Simulation summary

Formula  Symmetry  System  Theory  Remark  Calculated lowest direct bandgap [eV]
CN2OS2  No. 19  -  GW (G0W0 from PBEsol)  -  4.821
NH4At  No. 44  -  r2SCAN  -  3.436
ScPO4  No. 14  in the unit cell of ScSbO4  DSH  -  5.068
ordered Na1.5Li0.5Se  No. 115  -  BEEF-vdW  -  2.303
CsRbCa2As2  No. 99  in the unit cell of CsRbCa2P2  HSE06  -  2.499
ordered Sn0.25Si0.75  No. 164  at 6 GPa  SCAN0  -  1.593
TiMnCoGe  No. 216  -  HSE06  -  1.502
Ag2PbO2  C2/c  +2.4% biaxial strain in the (010) plane  HSE06  -  2.632
Hf2GeN4  I-42d  +2.4% uniaxial strain along [001]  r²SCAN+D3(BJ)-ATM+SOC  -  2.175
alpha-PtO2  No. 186  (0001) in-plane biaxial strain of -1%  GW (G0W0 from r²SCAN)  -  3.365
AlGa2PAs2  No. 119  ε_[100] = +3%, uniaxial  PBEsol  -  1.052
Sc2Se2Te  No. 71  (100) in-plane biaxial strain of +0.5%  evGW@r²SCAN  -  3.051
Cd2Hg2SSe3  No. 156  -  HSE06  -  0.601
CdGa4P4Se  No. 160  -  evGW@r²SCAN  -  2.466
Cs2PbZn2O4  No. 12  -  M11  -  8.085
ZrTiSe4  P2/m  -  HSE06  doubtful  0.627